Calculated properties

Calculations on the reaction CoCp2 → C10H9Co* + H* (by C-H scission; CoCp2 = bis(cyclopentadienyl)cobalt) at a full inhibitor layer of acetylacetone (enol) (bound by Hacac → C5H7O2* + ½ H2; 2.7 per nm²) on clean Cu(111) (10 Pa gas pressure, 1.48 nm² cell) with transition-state theory on rev-vdW-DF2//r2SCAN+rVV10 (remark: not checked against measurements; the inhibitors move aside, over an unknown barrier; with estimated vibrations) yield a Arrhenius activation energy of the reaction from the adsorbed state (250 °C) of 1.54 eV, a log10 of the rate constant of the reaction from the adsorbed state in s⁻¹ (250 °C) of -3.6, a log10 of the reverse rate constant in s⁻¹ (250 °C) of 4.2 and a log10 of the reaction probability per collision (250 °C) of -14.8.